{"compound": "Mg2HfZrO6", "space_group": "P4/mmm", "method": "LDA", "remark": "doubtful", "reciprocal of the direction-averaged inverse hole effective mass [m_0]": 1.612}
{"compound": "H4 Mo1 N2 Si1", "space_group": "Amm2", "method": "GLLB-SC", "reciprocal of the direction-averaged inverse hole effective mass [m_0]": 1.070}
{"compound": "Al4PAs3", "space_group": "Pmm2", "system": "+2.25% biaxial strain in the (001) plane", "method": "r²SCAN", "reciprocal of the direction-averaged inverse hole effective mass [m_0]": 0.278, "strain energy E_s [meV per atom]": 8.377, "average in-plane stress (σ_xx + σ_yy)/2 (tensile > 0) [GPa]": 2.623}
{"compound": "alpha-Al2O3", "space_group": "R-3c", "system": "-3.6% biaxial strain in the (0001) plane, other dimensions held", "method": "LDA", "reciprocal of the direction-averaged inverse hole effective mass [m_0]": 1.190, "strain energy E_s [meV per atom]": 49.80, "average in-plane stress (σ_xx + σ_yy)/2 (tensile > 0) [GPa]": -28.01}
{"compound": "cubic Si3N4", "method": "PBE", "remark": "doubtful", "reciprocal of the direction-averaged inverse hole effective mass [m_0]": 0.771}
{"compound": "Mo2 O6 W1", "space_group": "P3m1", "method": "PBE", "reciprocal of the direction-averaged inverse hole effective mass [m_0]": 0.526}
{"compound": "Lu1 O8 Ta2 Y1", "space_group": "C2", "system": "+3% uniaxial strain along [010], other dimensions held", "method": "r²SCAN", "reciprocal of the direction-averaged inverse hole effective mass [m_0]": 1.843, "strain energy E_s [meV per atom]": 7.264, "stress along the uniaxial loading direction (positive for tension) [GPa]": 6.712}
{"compound": "NaLaZr2O6", "space_group": "P4/mmm", "method": "PBE", "remark": "doubtful", "reciprocal of the direction-averaged inverse hole effective mass [m_0]": 1.711}
{"compound": "rutile SnO2", "method": "WC", "reciprocal of the direction-averaged inverse hole effective mass [m_0]": 1.419}
{"compound": "S2 Sn1 Zn1", "space_group": "R3m", "method": "rev-vdW-DF2", "reciprocal of the direction-averaged inverse hole effective mass [m_0]": 0.553, "isotropic shear modulus μ (Hill approximation) [GPa]": 15.10, "Hill Young's modulus E_H [GPa]": 38.27, "elastic stiffness constant C11 [GPa]": 81.46, "elastic stiffness constant C12 [GPa]": 28.64}
{"compound": "BaAl2HfO6", "space_group": "I-42m", "method": "PBE", "reciprocal of the direction-averaged inverse hole effective mass [m_0]": 0.975}
{"compound": "Br3 Hg1 K1", "space_group": "R3c", "method": "LAK", "remark": "doubtful", "reciprocal of the direction-averaged inverse hole effective mass [m_0]": 0.833}
{"compound": "Sb4Se5S", "system": "sheet", "method": "PBEsol", "remark": "doubtful", "reciprocal of the direction-averaged inverse hole effective mass [m_0]": 1.028}
{"compound": "Al3 Cr1 O6", "space_group": "R3", "method": "SCAN", "remark": "doubtful", "reciprocal of the direction-averaged inverse hole effective mass [m_0]": 4.828}
{"compound": "ordered Mg0.5Zn0.5O", "space_group": "Pm", "system": "+0.75% shear strain between [001] and [010]", "method": "PBEsol", "remark": "doubtful", "reciprocal of the direction-averaged inverse hole effective mass [m_0]": 0.776}
{"compound": "Hf1 O6 Pb2 Ti1", "space_group": "Fm-3m", "method": "PBE", "reciprocal of the direction-averaged inverse hole effective mass [m_0]": 0.451}
{"compound": "S2 Se1", "space_group": "C2", "system": "at 1 GPa", "method": "revPBE+D3(BJ)", "remark": "doubtful", "reciprocal of the direction-averaged inverse hole effective mass [m_0]": 0.475}
{"compound": "cubic perovskite CaTiO3", "method": "PBE", "remark": "doubtful", "reciprocal of the direction-averaged inverse hole effective mass [m_0]": 1.282}
{"compound": "ordered Hf0.25Ti0.75O2", "space_group": "C222", "method": "LDA", "remark": "doubtful", "reciprocal of the direction-averaged inverse hole effective mass [m_0]": 2.335}
{"compound": "Cl3 In2 K1", "space_group": "Immm", "method": "LDA", "remark": "doubtful", "reciprocal of the direction-averaged inverse hole effective mass [m_0]": 0.544}
{"compound": "O5 Si1 W1", "space_group": "Pm", "system": "+1% biaxial strain in the (001) plane", "method": "PBEsol", "remark": "doubtful", "reciprocal of the direction-averaged inverse hole effective mass [m_0]": 3.522}
{"compound": "SrBiSbO6", "space_group": "P312", "method": "r²SCAN", "reciprocal of the direction-averaged inverse hole effective mass [m_0]": 4.036}
{"compound": "Hf1 O6 Pb2 Zr1", "space_group": "P4mm", "method": "r²SCAN", "reciprocal of the direction-averaged inverse hole effective mass [m_0]": 0.626}
{"compound": "Ge1 Mg2 O6 Ti1", "space_group": "R3", "method": "PBE", "remark": "doubtful", "reciprocal of the direction-averaged inverse hole effective mass [m_0]": 4.294}